First-principles data

Sc-doped wurtzite AlN with Sc on 41.7% of cation sites, confined to alternate (0001) planes, Al₂₈Sc₂₀N₄₈ supercell, zero stress
functional: LDA
remark: the same calculation in r2SCAN+rVV10 missed its lab check
ε∞ perpendicular to c: 5.68
ion-clamped dielectric constant parallel to c: 5.74